Calculated properties

TM gives ordered Cs$_{0.5}$K$_{0.5}$RbTe (P$\bar{3}$m1, no. 164) an enthalpy of formation of -1.03 eV atom⁻¹.

rSCAN gives Y2CrN (R-3m) an enthalpy of formation of -0.70 eV atom⁻¹.

mBEEF predicts that Zr2As (P4/nmm) has an enthalpy of formation of -0.96 eV atom⁻¹.

hybrid DFT (HSE06) predicts that PdSi$_2$P$_3$ (Imm2, no. 44) (remark: doubtful: it includes the strain energy of another functional's geometry) has an enthalpy of formation of -0.33 eV atom⁻¹.

hybrid DFT (HSE06) predicts that CaLuS2 (P4/mmm) (remark: doubtful: it includes the strain energy of another functional's geometry) has an enthalpy of formation of -2.12 eV atom⁻¹.

DFT (LDA) gives HfWMo2Te8 (C2) an enthalpy of formation of -0.29 eV atom⁻¹.

hybrid DFT (HSE06) gives Rh$_2$PtCuAl$_4$ (C222, no. 21) an enthalpy of formation of -1.03 eV atom⁻¹.

r²SCAN+rVV10 predicts that NbCoPtSi$_2$ (I$\bar{4}$m2, no. 119) (remark: doubtful: it includes the strain energy of another functional's geometry) has an enthalpy of formation of -0.50 eV atom⁻¹.

DFT (r2SCAN) gives WZrTa$_2$Ge$_2$ (I4mm, no. 107) an enthalpy of formation of -0.24 eV atom⁻¹.

DFT (r2SCAN) predicts that BaSr2O3 (P-3m1) has an enthalpy of formation of -2.93 eV atom⁻¹.

optB88-vdW gives ScTiAg$_8$ (P4/m, no. 83) an enthalpy of formation of -0.10 eV atom⁻¹.

hybrid DFT (HSE06) predicts that SrCaAgP (F-43m) has an enthalpy of formation of -0.64 eV atom⁻¹.